First-principles data

When Mo4Si3Ge (C2/m) is calculated with r²SCAN, the mean distance from the Mo site to its 12 nearest neighbours is 2.813 Å.